formula & system & method & shortest Co-Si distance from the solute [Å] & Bader charge of the Co solute [e] & Voronoi volume of the Co solute [Å³] \\
\hline
Co on a Ni site at the Σ5 (310)[001] symmetric tilt grain boundary of CaF2-type NiSi2 & most stable site, solute coverage of 1 atom per 0.92 nm² & r²SCAN & 2.27 & -1.02 & 10.7 \\